H-decorated O vacancy near the interface of amorphous ZrO2 on amorphous SiO2 (a-ZrO2 side of interface 1, d = 1.2 Å) was studied in HISS (remark: one site in one model; a metastable level in HSE06; the passivant doesn't stay bonded at the defect; includes a wider rearrangement of the stack; the same calculation in HSE06 missed its lab check), where its transition level above valence band of amorphous ZrO2 (+2/+1) equals 2.93 eV.